Simulation summary

HSE06 on r2SCAN geometries run on non-crystalline InGaZnO4, In atom (bonded to 6 O; 3.28 Å from the defect) at interstitial H (charge -1; as a hydroxyl; nearest metals Ga at 2.5 Å, Ga at 2.5 Å, Zn at 2.6 Å, Zn at 3.0 Å and In at 3.3 Å) (remark: such values missed their lab check, which had only other elements; a learned potential made the glass; it may ionize in a larger cell; metals trap two of the electrons, and in HSE06 such forms are almost never as stable as charge +1; includes a lasting rearrangement of the glass) finished: QCC C_Q for In-115 = -219 MHz